First-principles data

According to r²SCAN on HSE06 geometries, the C_i defect in beta-gallia (C2/m, #12) (charge +1, spin 1/2, about C1 symmetry, nucleus: O with 1 C at 1.40 Å and 2 Ga at 1.93 to 2.10 Å, 1.4 Å from the atom with the most spin) (remark: this charge is never the stable one; in a test radical the isotropic part was over 25% off the all-electron value) has an isotropic part of the ¹⁷O hyperfine tensor of -25.5 MHz and an axial component of the ¹⁷O hyperfine tensor, (A∥ − A_iso)/2 of -13.6 MHz.